Within PBEsol with the coupling to phonons, cobalt monophosphide (CoP) (space group Pnma) is found to have a linear specific heat coefficient of 2.97 mJ/(mol K²). Within PBEsol with the coupling to phonons, CoSi2P3 (space group Imm2) is found to have a linear specific heat coefficient of 9.55 mJ/(mol K²).